DFT results

MgIrNbO6 [P42nm] was studied in r2SCAN meta-GGA, where its nearest neighbours (Ir–O) equals 1.92 Å, its nearest neighbours (Nb–O) equals 1.97 Å and its nearest neighbours (Mg–O) equals 2.04 Å.

RbLi2IBr2 [P21/m] was studied in r2SCAN+rVV10, where its nearest neighbours (Li–Br) equals 2.41 Å, its nearest neighbours (Li–I) equals 2.80 Å and its nearest neighbours (Rb–Br) equals 3.44 Å.

Within r2SCAN+U+rVV10, Cs2NaMnBr6 [P-3m1] is found to have a nearest neighbours (Mn–Br) of 2.61 Å, a nearest neighbours (Na–Br) of 2.85 Å and a nearest neighbours (Cs–Br) of 3.73 Å.

Within r2SCAN meta-GGA, Mn4Zn5Ga2 [P2/m] is found to have a nearest neighbours (Ga–Ga) of 2.51 Å, a nearest neighbours (Zn–Ga) of 2.55 Å, a nearest neighbours (Zn–Zn) of 2.56 Å, a nearest neighbours (Mn–Ga) of 2.63 Å and a nearest neighbours (Mn–Zn) of 2.67 Å.